Crystal, Space group, System, experiment, Theory, Remark, Result
hafnium zirconium niobium nitride HfZrNb₂N₄, "P3m1, no. 156", -, -, DFT-r2SCAN, -, lattice constant a 3.063 Å; lattice constant c 11.04 Å
nickel gold arsenide NiAu₃As₈, "R3̄, no. 148", "neutral gold vacancy (V_Au), 24-atom supercell, referenced to the pure elements", -, rev-vdW-DF2, doubtful: it includes the strain energy of another functional's geometry, formation energy 1.26 eV
tantalum oxide Ta₂O₅, "Cmcm, no. 63", "neutral tantalum vacancy (V_Ta), 42 atoms per supercell", -, DFT-r2SCAN, -, mean outward shift of the defect site's first shell of neighbours -0.066 Å; largest shift of a host atom 1.419 Å
cesium potassium sodium telluride CsKNa₂Te₂, "P3̄m1, no. 164", -, -, DFT (LDA), doubtful: it includes the strain energy of another functional's geometry, formation energy -1.00 eV/atom
W3MoGe4Si4, P4mm, "neutral Ge vacancy (next to 1 Ge, 4 Si and 5 W), 48-atom cell, from the pure elements", -, PET-OMat-S (machine-learned potential), -, formation energy 1.69 eV
SnGeS₂Se₂, "P2₁/m, no. 11", "free-standing 2D crystal, 1-layer slab", -, r²SCAN+rVV10, doubtful, ionization energy 6.47 eV
Ti3Fe2Al, P4/mmm, -, -, DFT-r2SCAN, -, formation energy -0.25 eV/atom
platinum tin antimonide Pt₅SnSb, "P4/mmm, no. 123", "neutral platinum vacancy (V_Pt) (12-fold site), 28 atoms per supercell", -, DFT-PBEsol, -, density of states within about 0.4 eV of the Fermi level 0.348 states/eV per atom
geikielite (MgTiO₃), "R3̄, no. 148", "hydrogen-on-oxygen substitution (H_O), 1 of 24 replaced", "undoped MgTiO3 (geikielite, R-3): band gap = 3.7 eV", DFT-r2SCAN, -, calculated widest gap near the Fermi level 3.359 eV; calculated gap between filled and empty levels 0.594 eV
In2Sb4O8BrCl, I4/mmm, -, -, DFT-HSE06, -, median energy of the optical transitions 6.790 eV
intermetallic Nb₃W₂Mo₄, "P3̄m1, no. 164", "vanadium-on-molybdenum substitution (next to 4 Nb and 4 W), 1 of 16 replaced", -, DFT-PBEsol, -, density of states within about 0.4 eV of the Fermi level 0.548 states/eV per atom
rock-salt GdP (110), -, film 10.0 angstroms in thickness, -, PET-OMat-S (machine-learned potential), -, surface energy 1.31 J/m2
yttrium iron carbide Y₂FeC₂, "C2/m, no. 12", "(010) surface plane, film 10.0 angstroms in thickness", -, DFT-PBEsol, -, density of states within about 0.2 eV of the Fermi level 0.597 states/eV per atom; spin polarisation near the Fermi level 21.50 %; largest spin moment on one atom 0.652 μB
intermetallic SrAuBi (110), "F4̄3m, no. 216", film 12.5 angstroms in thickness, -, BEEF-vdW, -, electron affinity 3.63 eV
intermetallic TiCo (010), "Pnma, no. 62", film 8.1 angstroms in thickness, -, DFT-PBEsol, doubtful: this method may have relaxed the cell to another structure than the given one, surface energy 2.58 J/m2
NbSeI3, C2/c, "As substituting for Se, 1 in 8", -, vdW-DF2, doubtful, calculated widest gap near the Fermi level 0.346 eV